Simulation summary

Calculations on hexagonal ordered Ge1.5Si1.5N4 (space group No. 174) with PBE0@PBE yield a computed bandgap energy of 5.25 eV.